DFT results

Task: estimate the DFT (LDA) result for BiSc$_5$Te$_4$(0 1 0) surface [Immm, orthorhombic] (8.8 Å film).
Answer: work function 3.71 eV

Q: What does DFT-PBEsol give for Ni$_2$Ti$_{13}$(1 1 0) surface [P$\bar{1}$, triclinic] (8.3 Å film)?
A: The work function is 3.70 eV.

Task: estimate the DFT-PBEsol result for IrMnSnTi(1 1 0) surface [F$\bar{4}$3m, cubic] (6.5 Å film) (remark: doubtful).
Answer: work function 4.48 eV

Q: What does DFT-r2SCAN give for BPt$_2$Yb(11$\bar{2}$0) surface [P6$_2$22, hexagonal] (3.6 Å film)?
A: The work function is 3.69 eV.

Task: estimate the optB88-vdW result for the (0001) surface of Ti2Pt3Zn2 [R-3m] (13.2 Å film).
Answer: work function 4.68 eV

Q: What does DFT-PBEsol give for the (100) surface of LaRhNiGa2 [P4/nmm] (8.5 Å film)?
A: The work function is 3.91 eV.

Task: estimate the DFT (LDA) result for Al$_4$CuRu(1 0 1) surface [P4/mmm, tetragonal] (6.7 Å film).
Answer: work function 4.50 eV

Task: estimate the DFT-HSE06 result for the (110) surface of Ti5S4 [I4/m] (19.7 Å film).
Answer: work function 3.53 eV

Task: estimate the optPBE-vdW result for an atomically thin sheet of Te$_3$V [P2$_1$/m, monoclinic] (2 layers).
Answer: work function 4.89 eV

Q: What does DFT-PBEsol give for the (110) surface of Sc4HfNi5 [P4/mmm] (8.8 Å film)?
A: The work function is 3.58 eV.

Q: What does DFT-PBEsol give for substitutional chlorine on the sulfur site (Cl$_{\mathrm{S}}$) in a sheet of HfS$_3$Se$_3$Zr$_2$ (1 in 12) (remark: doubtful)?
A: The work function is 5.04 eV.

Task: estimate the BEEF-vdW result for BPd$_2$(0 0 1) surface [Pnnm, orthorhombic] (7.8 Å film).
Answer: work function 5.19 eV

Task: estimate the DFT (LDA) result for CaTl$_3$(1 1 1) surface [Pm$\bar{3}$m, cubic] (22.0 Å film).
Answer: work function 3.80 eV

Q: What does DFT-PBEsol give for η-AuSn$_4$(0 0 1) surface [Ccce, orthorhombic] (13.0 Å film)?
A: The work function is 4.25 eV.

Task: estimate the WC result for epsilon-FeSi(0 0 1) surface (8.8 Å film) (remark: doubtful).
Answer: work function 4.47 eV

Q: What does r²SCAN+rVV10 give for La$_2$NiY(1 1 0) surface [P4mm, tetragonal] (9.8 Å film)?
A: The work function is 2.89 eV.

Q: What does r²SCAN+rVV10 give for CoRu$_2$(11$\bar{2}$0) surface [P$\bar{6}$m2, hexagonal] (7.9 Å film)?
A: The work function is 4.37 eV.

Q: What does r²SCAN+D3(BJ) give for bcc V(1 1 1) surface (12.0 Å film)?
A: The work function is 3.78 eV.
Experiment gives V (Im-3m) a work function of 4.12 eV (thermionic).

Task: estimate the DFT-r2SCAN result for AlCa$_2$Zn$_3$(10$\bar{1}$0) surface [P6$_3$/mmc, hexagonal] (14.5 Å film).
Answer: work function 2.85 eV

Task: estimate the r²SCAN+SOC result for the (010) surface of Ca2GaAl2 [C2/m] (4.5 Å film).
Answer: work function 3.16 eV

Task: estimate the DFT-r2SCAN result for Bi$_2$Ca$_6$Pd(10$\bar{1}$0) surface [P$\bar{6}$2m, hexagonal] (7.2 Å film).
Answer: work function 2.91 eV

Q: What does HISS give for NiPt$_5$(10$\bar{1}$0) surface [P$\bar{6}$2m, hexagonal] (8.1 Å film) (remark: doubtful)?
A: The work function is 5.01 eV.

Q: What does DFT-r2SCAN give for Al$_3$Pd$_2$Sc$_3$Si(10$\bar{1}$0) surface [P$\bar{6}$2m, hexagonal] (12.2 Å film)?
A: The work function is 3.52 eV.

Task: estimate the DFT-PBEsol result for MoNi$_2$Si$_2$(1 0 0) surface [P4/mbm, tetragonal] (6.7 Å film).
Answer: work function 5.16 eV